Simulation summary

With RPBE, we obtain for Au (#225) (in tension along [100], other stresses relaxed) (remark: past the first instability in r2SCAN) a σ_true at 7.5% tensile strain of 3.10 GPa. Calculations on an Au–Ge defect pair (AuSi–GeSi) in diamond cubic Si (#227) (charge +1, spin 1, about Cs symmetry, nucleus: Si with 4 Si at 2.35 to 2.36 Å, 5.95 Å from the atom with the most spin, mean of 2 alike) with r2SCAN on HSE06 geometries (remark: the ground state is unsure) yield a net spin within the atom's Voronoi cell of 0.035 electrons. Calculations on an O atom (bonded to 4 In; 3.55 Å from the defect) at an O vacancy with one H 2.7 Å away (charge -1; as H on metal; the missing O was bonded to 3 In; the metals nearest to the vacant site are Ga at 1.6 Å, In at 2.1 Å, In at 2.1 Å, In at 2.2 Å and In at 3.9 Å) in non-crystalline In–Ga–Zn oxide with [In]:[Ga]:[Zn] = 10:1:1 with LAK on r2SCAN geometries (remark: such values missed their lab check; a learned potential made the glass; it may ionize in a larger cell; metals trap two of the electrons, and in HSE06 such forms are almost never as stable as charge +1) yield a ¹⁷O quadrupolar coupling constant C_Q of 2.26 MHz. With transition-state theory with Eckart tunneling on PW6B95-D3(BJ)//ωB97X-D3(BJ), we obtain for the gas-phase reaction of PtCl2(CO)2 with Cl2 giving the oxidative-addition product PtCl4(CO)2 (remark: the same calculation in ωB97M-V missed its lab check on rates; spin-contaminated; may be far slower at low pressure) a log10(k∞/cm³ molecule⁻¹ s⁻¹) at 100 °C of -41.7, a log10(k∞/cm³ molecule⁻¹ s⁻¹) at 200 °C of -35.7, a log10(k∞/cm³ molecule⁻¹ s⁻¹) at 300 °C of -31.8 and a log10(k∞/cm³ molecule⁻¹ s⁻¹) at 400 °C of -29.1. With ωB97M-V//r2SCAN+rVV10, we obtain for the ligand transfer F* + Ga(NMe2)3 → NMe2* + GaF(NMe2)2, which hands NMe2 to a top Mg atom (originally bonded to 5 F) on MgF2(110) (1.58 nm² cell) (remark: not checked against measurements) an adsorption energy E_ads prior to reaction, with negative values for exothermic adsorption of -2.30 eV, a ΔEr from isolated reactants to desorbed products of 1.72 eV, a reaction energy before product desorption, relative to the separated reactants of -0.49 eV and a reaction energy of the product desorption step of 2.21 eV. Calculations on a C–Nb defect pair (CO–NbZr) in monoclinic ZrO2 (charge +3, at a 3-fold site of O, C1 symmetry, local vibrational mode: the only one) with PBEsol at r2SCAN's lattice (remark: its lab check passed, but had no case like this) yield a vibrational frequency in the harmonic approximation of 911 1/cm. Calculations on an In atom (neighbours O at 2.07, 2.15, 2.17 and 2.28 Å; H at 1.80 Å; nearest metal Ga at 2.95 Å; 1.8 Å from the defect) at an O vacancy holding one H (charge 0; as H on metal; the missing O was bonded to 1 In and 2 Ga; nearest metals Ga at 1.7 Å, In at 1.9 Å, Ga at 2.3 Å, Ga at 3.3 Å and In at 3.4 Å) in amorphous In-Ga oxide (In:Ga = 1:5) with HSE06 on r2SCAN geometries (remark: not checked against measurements; a learned potential made the glass; this method's Ga and In couplings were 30 to 70% too small in two measured radicals; the isotropic part lacks core polarization; this form is never the stable one in HSE06) yield an A_iso(¹¹⁵In) of -349 MHz, a principal hyperfine parameter Aii of ¹¹⁵In (smallest in magnitude) of -271 MHz, a principal ¹¹⁵In hyperfine coupling constant of intermediate magnitude of -385 MHz and a principal ¹¹⁵In hyperfine coupling constant of greatest magnitude of -393 MHz. With rev-vdW-DF2, we obtain for a bilayer of MoSiGeN4 (N-Si-N-Mo-N-Ge-N from the bottom) on MoSi2N4 in AbBcBbA BaAcAaB stacking (sites lettered from the bottom, anions in capitals, strained to a common lattice) (remark: not checked against measurements) a vdW gap d_vdW (atomic plane to atomic plane) of 2.878 angstrom, a ΔV (top vacuum − bottom vacuum) of -572.3 mV, an ω_shear (rigid layers) of 24.1 1/cm and an interlayer breathing mode of rigid layers of 32.9 1/cm. Calculations on I on S's site in Ge4Se3S (P-1) (an ordered alloy, with the pure elements as reservoirs) with r2SCAN+rVV10 with HSE06 band edges (remark: not converged with the cell's size; not checked against measurements) yield a formation energy with the Fermi level at midgap of 1.09 eV and a most stable charge state with the Fermi level at midgap of 1 e. With DD-r2SCAN, we obtain for C on O's site next to a vacancy of O in monoclinic HfO2 (P21/c) (on the O site with 4 Hf neighbours at a mean 2.20 Å and the O site with 3 Hf neighbours at a mean 2.08 Å, net spin 1 μB at charge +3 and 0 μB at charge +2, in a metastable form at charge +3) (remark: it has rearranged away from the named sites; one charge is never the lowest (negative U); such barriers missed their lab check, and real ones can be far lower) a classical activation energy for electron capture at charge +3, from the CC diagram of 2.41 eV and a non-radiative electron-capture barrier by Marcus theory, starting from charge state +3 of 2.14 eV. With rev-vdW-DF2, we obtain for an ordered monolayer of the phosphonic acid C12H27O3P (R-PO(OH)2 → RPO3H* + H*, R = dodecyl, H* on a surface anion) on pristine (1-102) face of the α polymorph of Al2O3 (4.11 molecules per nm², 1 per cell) (remark: this kind of calculation missed its lab check; such tilts were far too large) a θ_tilt of the chains (vs surface normal) of 45 deg. With rev-vdW-DF2//r2SCAN+rVV10, we obtain for the ligand transfer F* + Hhfac → hfac* + HF, which hands hfac to the added Ga atom (originally bonded to 6 F) on GaF3(01-12) with an extra GaF3 formula unit (2.01 nm² cell) (remark: r2SCAN+rVV10 missed its lab check on barriers; a bond has opened before the start, over an unknown barrier; a lower path may exist; a more strongly bound state lies off this path; a surface atom is also pulled from its site; the barrier may be largely the molecule's release from another site) an overall barrier including desorption (largest rise from any state to a later one) of 0.56 eV.